Computed values

compound & case & functional & remark & initial-state chemical shift of the In 1s binding energy from its mean in the defect-free film [eV] & change in the atom's initial-state In 1s binding energy on introducing the defect [eV] \\
\hline
amorphous InGaZnO$_4$ cooled from the melt at 270 K/ps & In atom (with a share of the trapped electrons; neighbours O at 2.15, 2.20, 2.20 and 2.24 Å; nearest metal Zn at 2.83 Å; 1.75 Å from the defect) at an O vacancy (charge 0; the missing O was bonded to 1 In and 2 Zn; nearest metals Zn at 1.4 Å, In at 1.7 Å, Zn at 1.8 Å, In at 3.2 Å and Zn at 3.5 Å) & DFT (r2SCAN) & not checked against measurements; a learned potential made the glass; the structure isn't a minimum in HSE06; with the core hole its sign may differ & 0.58 & 0.59 \\